Crystal & Symmetry & Theory & Result \\
\hline
La3YbO4Se3 & Amm2 & r2SCAN & per-atom electron population of the occupied La(5d) states 1.3; occupied La 5d band center relative to the valence band maximum -3.03 eV; per-atom electron population of the occupied La(4f) states 0.2; occupied La 4f band center relative to the valence band maximum -2.19 eV; per-atom electron population of the occupied Yb(5d) states 1.3; occupied Yb 5d band center relative to the valence band maximum -3.00 eV \\
K2SrMgBi2 & Pmc21 & r2SCAN+rVV10 & per-atom electron population of the occupied K(3p) states 6.0; occupied K 3p band center relative to the valence band maximum -15.08 eV; per-atom electron population of the occupied Bi(6s) states 1.8; occupied Bi 6s band center relative to the valence band maximum -9.94 eV; per-atom electron population of the occupied Bi(6p) states 4.9; occupied Bi 6p band center relative to the valence band maximum -1.32 eV \\
TlNdP₄O₁₂ & #14 & r2SCAN & per-atom electron population of the occupied P(3p) states 1.1; occupied P 3p band center relative to the valence band maximum -5.52 eV; per-atom electron population of the occupied O(2p) states 5.0; occupied O 2p band center relative to the valence band maximum -2.72 eV \\
Ti₄NbIn₅ & #123 & r2SCAN & per-atom electron population of the occupied In(5p) states 2.4; band center ε_5p − E_F of occupied In states -3.20 eV \\
La₈Co₃Ru & #8 & r2SCAN & per-atom electron population of the occupied La(5d) states 2.2; band center ε_5d − E_F of occupied La states -1.68 eV; per-atom electron population of the occupied La(4f) states 0.2; band center ε_4f − E_F of occupied La states -1.60 eV; per-atom electron population of the occupied Co(3d) states 8.0; band center ε_3d − E_F of occupied Co states -1.88 eV \\
MnFeNiAl & #216 & r2SCAN & per-atom electron population of the occupied Mn(3d) states 5.7; band center ε_3d − E_F of occupied Mn states -2.53 eV; per-atom electron population of the occupied Fe(3d) states 7.0; band center ε_3d − E_F of occupied Fe states -1.73 eV; per-atom electron population of the occupied Ni(3d) states 8.8; band center ε_3d − E_F of occupied Ni states -2.37 eV \\
BaCaAs₂O₇ & #2 & r2SCAN & per-atom electron population of the occupied O(2p) states 5.1; occupied O 2p band center relative to the valence band maximum -1.82 eV \\
BaYCuSi₃ & #69 & r2SCAN & per-atom electron population of the occupied Si(3p) states 3.3; band center ε_3p − E_F of occupied Si states -3.27 eV \\
BiInSeS₂ & #11 & r2SCAN+rVV10 & per-atom electron population of the occupied Se(4p) states 4.6; occupied Se 4p band center relative to the valence band maximum -1.41 eV; per-atom electron population of the occupied S(3p) states 4.6; occupied S 3p band center relative to the valence band maximum -2.43 eV \\
YbMo₂Al₄ & #139 & r2SCAN & per-atom electron population of the occupied Yb(5d) states 2.2; band center ε_5d − E_F of occupied Yb states -3.08 eV; per-atom electron population of the occupied Yb(4f) states 13.6; band center ε_4f − E_F of occupied Yb states -0.63 eV; per-atom electron population of the occupied Mo(4d) states 5.4; band center ε_4d − E_F of occupied Mo states -2.18 eV \\
HfTiIrCu & #216 & r2SCAN & per-atom electron population of the occupied Cu(3d) states 9.7; band center ε_3d − E_F of occupied Cu states -3.52 eV \\
Ca₂AgAu & #38 & r2SCAN & per-atom electron population of the occupied Ag(4d) states 9.9; band center ε_4d − E_F of occupied Ag states -5.24 eV; per-atom electron population of the occupied Au(5d) states 9.9; band center ε_5d − E_F of occupied Au states -4.73 eV \\
Ni9PtGe2 & P4/mmm & r2SCAN & per-atom electron population of the occupied Ni(3d) states 8.8; band center ε_3d − E_F of occupied Ni states -2.08 eV; per-atom electron population of the occupied Pt(5d) states 9.0; band center ε_5d − E_F of occupied Pt states -4.02 eV; per-atom electron population of the occupied Ge(4s) states 1.5; band center ε_4s − E_F of occupied Ge states -9.95 eV \\
Ba2Ag6Zn3 & P-62m & r2SCAN & per-atom electron population of the occupied Ba(5p) states 6.0; band center ε_5p − E_F of occupied Ba states -13.88 eV; per-atom electron population of the occupied Ag(4d) states 9.9; band center ε_4d − E_F of occupied Ag states -4.86 eV; per-atom electron population of the occupied Zn(3d) states 10; band center ε_3d − E_F of occupied Zn states -7.55 eV \\
La₂ZnSi₃ & #69 & r2SCAN & per-atom electron population of the occupied La(5d) states 2.4; band center ε_5d − E_F of occupied La states -2.35 eV; per-atom electron population of the occupied La(4f) states 0.1; band center ε_4f − E_F of occupied La states -2.01 eV; per-atom electron population of the occupied Zn(3d) states 9.9; band center ε_3d − E_F of occupied Zn states -8.15 eV \\
Co₄Rh₅ & #139 & r2SCAN & per-atom electron population of the occupied Co(3d) states 7.6; band center ε_3d − E_F of occupied Co states -2.91 eV; per-atom electron population of the occupied Rh(4d) states 8.3; band center ε_4d − E_F of occupied Rh states -3.00 eV \\